Computed values

Within DFT-LDA, O3-NaCrO2 (space group R-3m) is found to have a net magnetization of 0.75 Bohr magnetons per atom.

manganese iron nickel boride (MnFe2NiB2) (space group #42) (strained +1.8% in shear between [100] and [010]) was studied in r2SCAN meta-GGA, where its net magnetization equals 1.20 Bohr magnetons per atom.

Within DFT (PBEsol), Fe2AlO4 spinel (space group #227) (strained +2.4% in shear between [001] and [110]) is found to have a net magnetization of 1.29 Bohr magnetons per atom.

TiSi2C2Sn (space group #156) (4 GPa) was studied in vdW-DF, where its net magnetization equals 0.03 Bohr magnetons per atom.

VMo3STe7 (space group P3m1) was studied in DFT-LDA, where its net magnetization equals 0.06 Bohr magnetons per atom.

praseodymium nickel titanium oxide (Pr2NiTiO6) (space group #225) (4 GPa) was studied in DFT (PBEsol), where its net magnetization equals 0.44 Bohr magnetons per atom.

strontium manganese vanadium oxide (Sr2MnVO6) (space group #123) (in the Ca2MnVO6 lattice) was studied in DFT (PBEsol), where its net magnetization equals 0.28 Bohr magnetons per atom.

barium iron tantalum oxide (Ba4FeTaO8) (space group #65) was studied in r2SCAN meta-GGA, where its net magnetization equals 0.00 Bohr magnetons per atom.

Within DFT (PBE), intermetallic RhNiCu (space group #107) ((001)-plane biaxial strain: -1%) is found to have a net magnetization of 0.43 Bohr magnetons per atom.

intermetallic Ni2CoPtAl4 (space group #123) (in the Ru2CoPtAl4 lattice) was studied in WC, where its net magnetization equals 0.05 Bohr magnetons per atom.

Within DFT (PBE), iron lanthanum bismuth oxide (FeLa2BiO6) (space group #148) (+0.8% axial strain in the [1-100] direction) is found to have a net magnetization of 0.50 Bohr magnetons per atom.

intermetallic FeCoPt (space group #44) was studied in WC, where its net magnetization equals 1.59 Bohr magnetons per atom.

Within DFT-LDA, iron nickel boride (FeNi3B2) (space group #42) is found to have a net magnetization of 0.32 Bohr magnetons per atom.

scandium iron vanadium oxide (ScFe2VO6) (space group #36) was studied in r2SCAN meta-GGA, where its net magnetization equals 0.00 Bohr magnetons per atom.

Within r2SCAN meta-GGA, intermetallic Cu2CoAl (space group #164) is found to have a net magnetization of 0.00 Bohr magnetons per atom.

Within DFT (PBE), lanthanum nickel titanium oxide (La2NiTiO6) (space group #123) is found to have a net magnetization of 0.05 Bohr magnetons per atom.